Computed values

ZrMnSr2O6 (Fm-3m) was studied in r2SCAN+U, where its VB1–VB2 splitting in the spin channel of the VBM equals 0.00 eV. GaCoCuF6 (P-31c) was studied in r2SCAN+U, where its VB1–VB2 splitting in the spin channel of the VBM equals 0.00 eV. Fe2Ag2Sr3O5S2 (I4/mmm) was studied in r2SCAN, where its VB1–VB2 splitting in the spin channel of the VBM equals 0.00 eV. Na2Rh2US6 (C2/m) was studied in r2SCAN, where its VB1–VB2 splitting in the spin channel of the VBM equals 0.00 eV. Within r2SCAN+U, MoSrRbF6 (Imma) is found to have a VB1–VB2 splitting in the spin channel of the VBM of 0.00 eV and an absolute energy difference between the majority- and minority-spin VBMs of 2.54 eV. Pu(BF4)3 (P63/m) was studied in r2SCAN, where its VB1–VB2 splitting in the spin channel of the VBM equals 0.00 eV. TcCu2Cl6 (R-3) was studied in r2SCAN+rVV10, where its VB1–VB2 splitting in the spin channel of the VBM equals 0.00 eV. SrCuNi2F8 (Cmmm) was studied in r2SCAN+U, where its VB1–VB2 splitting in the spin channel of the VBM equals 0.57 eV. Within r2SCAN, AmPaBa2O6 (R-3m) is found to have a VB1–VB2 splitting in the spin channel of the VBM of 0.00 eV. Rb2Co(H2P2O7)2·2H2O (P-1) was studied in r2SCAN+U, where its VB1–VB2 splitting in the spin channel of the VBM equals 0.02 eV and its absolute energy difference between the majority- and minority-spin VBMs equals 0.57 eV. Within r2SCAN+U, IrMnPbO6 (P-31c) is found to have a VB1–VB2 splitting in the spin channel of the VBM of 0.74 eV. Within r2SCAN+rVV10, Cs2Y2NpS6 (C2/m) is found to have a VB1–VB2 splitting in the spin channel of the VBM of 0.00 eV. Within r2SCAN+rVV10, C10H10Br2Cl4CoN2 (P-1) is found to have a VB1–VB2 splitting in the spin channel of the VBM of 0.00 eV and an absolute energy difference between the majority- and minority-spin VBMs of 0.97 eV. Within r2SCAN, RhTlCsF6 (P312) is found to have a VB1–VB2 splitting in the spin channel of the VBM of 0.00 eV. Within r2SCAN+U, CoK3Cs3F8 (C2/m) is found to have a VB1–VB2 splitting in the spin channel of the VBM of 0.03 eV and an absolute energy difference between the majority- and minority-spin VBMs of 0.93 eV. MoTlHBr6 (C2) was studied in r2SCAN+U+rVV10, where its VB1–VB2 splitting in the spin channel of the VBM equals 0.48 eV. Within r2SCAN+U, FeBiO3 (R-3c) is found to have a VB1–VB2 splitting in the spin channel of the VBM of 0.05 eV. Within r2SCAN, Mn2MgS4 (I41/amd) is found to have a VB1–VB2 splitting in the spin channel of the VBM of 0.32 eV. Within r2SCAN+U, CoNiO3 (P-1) is found to have a VB1–VB2 splitting in the spin channel of the VBM of 0.10 eV. Within r2SCAN+U, GaNiBi2O6 (R3) is found to have a VB1–VB2 splitting in the spin channel of the VBM of 0.01 eV. Ir2YK3O9 (P63/mmc) was studied in r2SCAN, where its VB1–VB2 splitting in the spin channel of the VBM equals 0.01 eV. FeCaO2 (P-421m) was studied in r2SCAN+U, where its VB1–VB2 splitting in the spin channel of the VBM equals 0.00 eV. Rb2PuCl5 (Pnma) was studied in r2SCAN+rVV10, where its VB1–VB2 splitting in the spin channel of the VBM equals 0.00 eV and its absolute energy difference between the majority- and minority-spin VBMs equals 2.10 eV. Within r2SCAN+rVV10, RbYNiS3 (P21/m) is found to have a VB1–VB2 splitting in the spin channel of the VBM of 0.14 eV.